formula; symmetry; case; expt.; method; remark; result
WCrO6; Fm-3m, no. 225; -; -; CHGNet 0.3.0 (machine-learned potential); -; "v_L (polycrystal) 7.108 km/s; v_t (polycrystal) 3.482 km/s; Debye temperature derived from elastic moduli 493.0 K"
GeSn2C3; P3m1; at 6 GPa; -; DFT (LDA); -; electronic DOS in a window of about ±0.2 eV centered on the Fermi energy 0.250 states/eV per atom
SnGe3Se4; C2/m; -; -; PET-OMAD-S (machine-learned potential); -; volume per atom 22.6 Å3/atom
NbGe3; Pm-3n, no. 223; -; -; PET-OMat-S (machine-learned potential); -; lowest Γ-point phonon frequency excluding acoustic modes (imaginary reported as negative) 65.15 1/cm
2H-copper gallium oxide; P63/mmc, no. 194; -; CuGaO2 (R-3m): density 6.034 g/cm³ (X-ray); DFT-PBE; -; "cell parameter a 3.022 angstrom; c lattice constant 11.57 angstrom; mass per unit volume 6.001 g/cc; mean nearest-neighbour (NN) spacing 1.910 angstrom"
In3Sn; C2/m, no. 12; -; -; WC; doubtful; density of states at the Fermi energy 0.433 states/eV per atom
La3ScO6; P3m1; -; -; PBE0; -; calculated min. direct gap 5.864 eV
silica; P6222, no. 180; +2.4% (0001) biaxial strain; SiO2 (amorphous): electron mass 0.5 m_e (film, tunnelling effective mass, thermally grown thin oxide, Fowler-Nordheim tunnelling); DFT-PBE; doubtful: the differences between the cells may be largely numerical noise or rounding; CBM effective mass 0.52 m₀
potassium chloride; -; -; band gap 8.7 eV (single crystal, direct); DFT-HSE06; -; calculated band gap 6.50 eV
InGa5S6; Cm, no. 8; -; -; PET-MAD-S 1.6+D3(BJ) (machine-learned potential); -; E_form -0.82 eV atom⁻¹
Fe2PBr; R-3m, no. 166; pressurized to 9 GPa; -; revTPSS; doubtful; "electronic DOS in a window of about ±0.2 eV centered on the Fermi energy 0.268 states/eV per atom; DOS spin polarization near E_F -42.26 %"
molybdenum disulphide; -; nanosheet; -; DFT-PBE; -; ionization potential (IP) 5.94 eV
Co3Ru; P-6m2, no. 187; -; -; DFT (LDA); -; magnetic moment 0.92 μB per atom
BaCo2CN; Fmmm, no. 69; -; -; DFT-PBEsol; -; volume per atom 16.6 Å3/atom
Zr6MnTe2; P-62m, no. 189; -; -; DFT-PBE; -; magnetic moment 0.17 μB per atom
Na4Ti3Cr2O12; P1, no. 1; -; -; PBE+U; -; largest local spin magnetic moment μ_spin 2.250 Bohr magnetons
WTi4C5; R-3m, no. 166; +3% (10-10) biaxial strain; -; GFN1-xTB (tight binding); -; volume per atom 9.9 Å3/atom
CdZn4S4Se; R3m; -; -; DFT-PBEsol; -; "cell parameter a 3.887 angstrom; c lattice constant 47.96 angstrom; mass per unit volume 4.615 g/cc; mean nearest-neighbour (NN) spacing 2.349 angstrom; min. S–1NN distance 2.312 angstrom; longest S bond length in the first coordination shell 2.513 angstrom"
CaMg4Y; P-6m2; -1.6% biaxial strain in the (0001) plane; -; DFT-PBE; doubtful: it includes the strain energy of another functional's geometry; energy relative to the unstrained structure 7.351 meV/atom
SbMnO3; P63/mmc, no. 194; -; -; DFT-PBEsol; -; E_form -1.36 eV atom⁻¹
CrPSe4; -; nanosheet, +3% in-plane biaxial strain; -; DFT-HSE06; -; ionization potential (IP) 6.15 eV
HgZnBr4; -; sheet; -; MS2; -; calculated min. direct gap 2.432 eV
W2Co3Ni3; Pmmm, no. 47; -; -; PET-OMat-S (machine-learned potential); -; volume per atom 11.8 Å3/atom
Zn2SbI; P3m1, no. 156; -; -; DFT (LDA); -; E_form -0.23 eV atom⁻¹